A Si vacancy with added 2 H (charge -2; 2.2 Å into the 4H-SiC from the interface; nearest its centre are H at 0.8 Å, H at 0.8 Å and C at 1.8 Å) in a stack of heterostructure of SiO$_2$ on 4H-SiC with (11$\bar{2}$0) substrate orientation was studied in PBEsol on HSE06 geometries (remark: atoms' shifts narrowly missed their lab check; one small model of the interface), where its initial-state Si 2p binding-energy shift caused by the defect (one atom 3.2 Å from the defect's centre, the lower in value of 2 sorts there) equals -1.43 eV, its initial-state Si 2p binding-energy shift caused by the defect (one atom 3.2 Å from the defect's centre, the higher in value of 2 sorts there) equals -1.34 eV, its initial-state O 1s binding-energy shift caused by the defect (one atom 3.3 Å from the defect's centre) equals -1.23 eV, its initial-state Si 2p binding-energy shift caused by the defect (mean over 2 atoms 3.3 Å from the defect's centre) equals -1.25 eV and its initial-state C 1s binding-energy shift caused by the defect (one atom 3.7 Å from the defect's centre) equals -0.83 eV.
An O vacancy (charge 0; 2.5 Å into the amorphous SiO2 from the interface; nearest its centre are Si at 1.2 Å, Si at 1.5 Å and O at 1.9 Å) in a stack of SiO$_2$-covered Si(111) was studied in PBEsol on HSE06 geometries (remark: atoms' shifts narrowly missed their lab check; one small model of the interface), where its initial-state Si 2p binding-energy shift caused by the defect (one atom 3.8 Å from the defect's centre, the higher in value of 2 sorts there) equals 0.09 eV, its initial-state O 1s binding-energy shift caused by the defect (one atom 3.8 Å from the defect's centre) equals 0.00 eV, its initial-state Si 2p binding-energy shift caused by the defect (one atom 3.9 Å from the defect's centre) equals 0.02 eV and its initial-state Si 2p binding-energy shift caused by the defect (one atom 4.1 Å from the defect's centre) equals 0.06 eV.
Within PBEsol on HSE06 geometries, a Ge dangling bond (backed by two Si and one Ge) (charge -1; 0.7 Å into the Si0.5Ge0.5 from the interface; nearest its centre are Ge at 0.0 Å, Si at 2.5 Å and Si at 2.5 Å) in a stack of unstrained Si$_{0.5}$Ge$_{0.5}$(001) with an overlayer of SiO$_2$ (remark: atoms' shifts narrowly missed their lab check; one small model of the interface; the alloy is an ordered stand-in) is found to have an initial-state Si 2p binding-energy shift caused by the defect (one atom 3.9 Å from the defect's centre) of -0.41 eV, an initial-state O 1s binding-energy shift caused by the defect (one atom 4.0 Å from the defect's centre) of -0.30 eV, an initial-state Si 2p binding-energy shift caused by the defect (one atom 4.0 Å from the defect's centre) of -0.29 eV, an initial-state Si 2p binding-energy shift caused by the defect (one atom 4.2 Å from the defect's centre) of -0.24 eV and an initial-state Ge 2p binding-energy shift caused by the defect (one atom 4.2 Å from the defect's centre) of -0.27 eV.
Within PBEsol on HSE06 geometries, an O vacancy (charge -1; spin moment 1 μB; 0.3 Å into the amorphous Si3N4 from the interface; nearest its centre are Si at 1.3 Å, Si at 1.5 Å and O at 2.1 Å) in a stack of SiO$_2$/Si$_3$N$_4$ (remark: atoms' shifts narrowly missed their lab check; one small model of the interface; the carrier is trapped on other atoms nearby) is found to have an initial-state Si 2p binding-energy shift caused by the defect (one atom 3.5 Å from the defect's centre) of -0.67 eV, an initial-state N 1s binding-energy shift caused by the defect (one atom 3.5 Å from the defect's centre) of -0.48 eV, an initial-state Si 2p binding-energy shift caused by the defect (one atom 3.6 Å from the defect's centre) of -0.62 eV, an initial-state O 1s binding-energy shift caused by the defect (one atom 3.7 Å from the defect's centre) of -0.44 eV and an initial-state Si 2p binding-energy shift caused by the defect (one atom 3.7 Å from the defect's centre) of -0.41 eV.
Within PBEsol on HSE06 geometries, a Si vacancy (charge -1; spin moment 1 μB; 3.4 Å into the Si0.75Ge0.25 from the interface; nearest its centre are Si at 0.3 Å, Si at 2.1 Å and Si at 2.4 Å) in a stack of SiO$_2$ on (001)-oriented Si$_{0.75}$Ge$_{0.25}$ strained to match the silicon lattice (remark: atoms' shifts narrowly missed their lab check; one small model of the interface; the alloy is an ordered stand-in; atoms move off their sites; a bond of the stack has broken; the defect has rebonded away from its first site) is found to have an initial-state Si 2p binding-energy shift caused by the defect (one atom 0.3 Å from the defect's centre) of -0.01 eV, an initial-state Si 2p binding-energy shift caused by the defect (one atom 2.1 Å from the defect's centre) of -0.04 eV, an initial-state Si 2p binding-energy shift caused by the defect (one atom 2.4 Å from the defect's centre) of -0.43 eV, an initial-state Ge 2p binding-energy shift caused by the defect (one atom 2.4 Å from the defect's centre) of -0.35 eV, an initial-state Si 2p binding-energy shift caused by the defect (one atom 2.8 Å from the defect's centre) of 0.35 eV and an initial-state Si 2p binding-energy shift caused by the defect (one atom 3.6 Å from the defect's centre) of -0.59 eV.
An O vacancy (charge 0; 0.3 Å into the amorphous Hf0.5Zr0.5O2 from the interface; nearest its centre are Si at 1.4 Å, Zr at 2.0 Å and O at 2.5 Å) in a stack of amorphous Hf0.5Zr0.5O2 on amorphous SiO2 was studied in PBEsol on HSE06 geometries (remark: atoms' shifts narrowly missed their lab check; one small model of the interface), where its initial-state Si 2p binding-energy shift caused by the defect (one atom 1.4 Å from the defect's centre) equals -0.76 eV, its initial-state Zr 3d binding-energy shift caused by the defect (one atom 2.0 Å from the defect's centre) equals 0.01 eV, its initial-state O 1s binding-energy shift caused by the defect (one atom 2.5 Å from the defect's centre, the 3rd highest in value of 3 sorts there) equals -0.43 eV, its initial-state O 1s binding-energy shift caused by the defect (one atom 2.5 Å from the defect's centre, the 2nd highest in value of 3 sorts there) equals -0.29 eV, its initial-state O 1s binding-energy shift caused by the defect (one atom 2.5 Å from the defect's centre, the highest in value of 3 sorts there) equals 0.10 eV and its initial-state O 1s binding-energy shift caused by the defect (one atom 2.7 Å from the defect's centre) equals -0.47 eV.
A regular Si-Si bond with added F (charge +1; 0.9 Å into the Si from the interface; nearest its centre are F at 0.4 Å, Si at 1.8 Å and Si at 2.0 Å) in a stack of Si$_4$O$_5$N$_2$-covered Si(001) was studied in PBEsol on HSE06 geometries (remark: atoms' shifts narrowly missed their lab check; one small model of the interface), where its initial-state Si 2p binding-energy shift caused by the defect (one atom 1.8 Å from the defect's centre) equals 0.94 eV, its initial-state Si 2p binding-energy shift caused by the defect (one atom 2.0 Å from the defect's centre) equals 1.05 eV, its initial-state O 1s binding-energy shift caused by the defect (one atom 2.5 Å from the defect's centre) equals 0.55 eV, its initial-state O 1s binding-energy shift caused by the defect (one atom 2.9 Å from the defect's centre) equals 0.53 eV, its initial-state Si 2p binding-energy shift caused by the defect (one atom 3.0 Å from the defect's centre) equals 0.45 eV and its initial-state Si 2p binding-energy shift caused by the defect (mean over 2 atoms 3.1 Å from the defect's centre, the lower in value of 2 sorts there) equals 0.33 eV.
Within PBEsol on HSE06 geometries, an O vacancy with added 2 H (charge 0; 0.8 Å into the amorphous Al2O3 from the interface; nearest its centre are H at 0.7 Å, H at 1.2 Å and Al at 1.7 Å) in a stack of Al$_2$O$_3$ on SiO$_2$ (both amorphous) (remark: atoms' shifts narrowly missed their lab check; one small model of the interface) is found to have an initial-state Si 2p binding-energy shift caused by the defect (one atom 2.9 Å from the defect's centre) of 0.07 eV, an initial-state Al 2p binding-energy shift caused by the defect (one atom 2.9 Å from the defect's centre) of -0.03 eV, an initial-state O 1s binding-energy shift caused by the defect (mean over 2 atoms 3.0 Å from the defect's centre) of 0.42 eV, an initial-state O 1s binding-energy shift caused by the defect (one atom 3.1 Å from the defect's centre, the lower in value of 2 sorts there) of 0.12 eV, an initial-state O 1s binding-energy shift caused by the defect (one atom 3.1 Å from the defect's centre, the higher in value of 2 sorts there) of 0.33 eV and an initial-state O 1s binding-energy shift caused by the defect (one atom 3.3 Å from the defect's centre) of -0.13 eV.
Within PBEsol on HSE06 geometries, a Si dangling bond (backed by three N) (charge +1; 4.9 Å into the amorphous Si3N4 from the interface at the N face (000-1) of GaN; nearest its centre are Si at 0.0 Å, N at 1.6 Å and N at 1.6 Å) in a stack of Si$_3$N$_4$/GaN structure with polar interfaces (remark: atoms' shifts narrowly missed their lab check; one small model of the interface) is found to have an initial-state Si 2p binding-energy shift caused by the defect (one atom 3.2 Å from the defect's centre) of 0.55 eV, an initial-state N 1s binding-energy shift caused by the defect (one atom 3.2 Å from the defect's centre) of 0.43 eV, an initial-state N 1s binding-energy shift caused by the defect (one atom 3.6 Å from the defect's centre, the lower in value of 2 sorts there) of 0.40 eV and an initial-state N 1s binding-energy shift caused by the defect (one atom 3.6 Å from the defect's centre, the higher in value of 2 sorts there) of 0.53 eV.